- V-doped ZnO (P63mc, 1.39% of Zn sites substituted, 5.9×10²⁰ cm⁻³), periodically repeated neutral dopants, lattice constants fixed at the undoped r2SCAN values, no SOC: DFT (r2SCAN) (remark: not checked against measurements) CBM weight on V 0.5 %, CBM spin splitting (minority − majority) 0.008 eV